First-principles data

| Crystal | Case | Method | Remark | Result |
|---|---|---|---|---|
| Sn(CH₃)₄ + HCl → Sn(CH₃)₃Cl + CH₄ TS (protolysis, gas phase) | singlet reaction channel | ωB97X-D3(BJ) | - | magnitude of the imaginary vibrational frequency 1026 cm^-1; overall charge on the first reactant's atoms by Hirshfeld (stockholder) partitioning 0.29 e |
| abstraction TS for GeH₄(g) + CF₃(g) → GeH₃(g) + CHF₃(g) | S = 1/2 pathway | ωB97X-D3(BJ) | - | magnitude of the imaginary vibrational frequency 482 cm^-1; overall charge on the first reactant's atoms by Hirshfeld (stockholder) partitioning 0.03 e; α minus β electron population on the first reactant's atoms 0.30 |
| Sn(CH₃O)(CH₃)₃ + CH₃OH → Sn(CH₃O)₂(CH₃)₂ + CH₄ TS (protolysis, gas phase) | singlet reaction channel | ωB97X-D3(BJ) | - | magnitude of the imaginary vibrational frequency 1120 cm^-1; overall charge on the first reactant's atoms by Hirshfeld (stockholder) partitioning -0.01 e |
| the transition state of the gas-phase protolysis Ir(MeCp)(chd) + HBr → Ir(chd)Br + MeCpH | singlet path; MeCpH: 1-methylcyclopentadiene, chd: 1,3-cyclohexadiene | ωB97X-D3(BJ) | - | magnitude of the imaginary vibrational frequency 190 cm^-1; overall charge on the first reactant's atoms by Hirshfeld (stockholder) partitioning 0.56 e |
| the transition state of the gas-phase protolysis NbH3Cp2 + HCOOH → NbH2(HCOO)Cp2 + H2 | singlet path | ωB97X-D3(BJ) | - | magnitude of the imaginary vibrational frequency 417 cm^-1; niobium–hydrogen interatomic distance for the additional bond joining the reactants 2.56 Å; Mayer bond order for the additional inter-reactant Nb-H bond 0.15; overall charge on the first reactant's atoms by Hirshfeld (stockholder) partitioning 0.53 e |
| the transition state of the gas-phase protolysis RuF5 + HN(CH3)2 → Ru(N(CH3)2)F4 + HF | doublet path | ωB97X-D3(BJ) | spin-contaminated | magnitude of the imaginary vibrational frequency 1408 cm^-1; overall charge on the first reactant's atoms by Hirshfeld (stockholder) partitioning -0.21 e; α minus β electron population on the first reactant's atoms 1.20 |
| the transition state of the gas-phase protolysis Rh(EtCp)(CO)2 + N2H4 → Rh(NH2NH)(CO)2 + EtCpH | singlet path; EtCpH: 1-ethylcyclopentadiene | ωB97X-D3(BJ) | - | magnitude of the imaginary vibrational frequency 422 cm^-1; overall charge on the first reactant's atoms by Hirshfeld (stockholder) partitioning 0.09 e |
| transition state for the protolysis reaction Al(CH₃)₃ + (CH₃)₂NNH₂ → Al(CH₃N(CH₃)NH)(CH₃)₂ + CH₄ in the gas phase | singlet reaction channel | ωB97X-D3(BJ) | - | magnitude of the imaginary vibrational frequency 1477 cm^-1; aluminum–hydrogen interatomic distance for the additional bond joining the reactants 1.79 Å; Mayer bond order for the additional inter-reactant Al-H bond 0.17; overall charge on the first reactant's atoms by Hirshfeld (stockholder) partitioning -0.04 e |
| PtF₆ + CH₃CH₂OH → Pt(CH₃CH₂O)F₅ + HF TS (protolysis, gas phase) | on the triplet potential energy surface, elementary step 1 of 2 | ωB97X-D3(BJ) | - | magnitude of the imaginary vibrational frequency 176 cm^-1; overall charge on the first reactant's atoms by Hirshfeld (stockholder) partitioning -0.26 e; α minus β electron population on the first reactant's atoms 1.00 |
| transition state of the gas-phase protolysis Ta(N(CH3)2)5 + N2H4 → Ta(N(CH3)2)4(NH2NH) + HN(CH3)2 | singlet reaction channel | ωB97X-D3(BJ) | - | magnitude of the imaginary vibrational frequency 1395 cm^-1; overall charge on the first reactant's atoms by Hirshfeld (stockholder) partitioning 0.00 e |
| SiBr₃Cl + HCl → SiBr₂Cl₂ + HBr TS (protolysis, gas phase) | singlet reaction channel | ωB97X-D3(BJ) | - | magnitude of the imaginary vibrational frequency 407 cm^-1; overall charge on the first reactant's atoms by Hirshfeld (stockholder) partitioning -0.17 e |
| transition state of the gas-phase protolysis SiCl(CH3)3 + CH3C(O)OH → Si(CH3)3(OC(CH3)(O)) + HCl | singlet reaction channel | ωB97X-D3(BJ) | - | magnitude of the imaginary vibrational frequency 148 cm^-1; overall charge on the first reactant's atoms by Hirshfeld (stockholder) partitioning -0.18 e |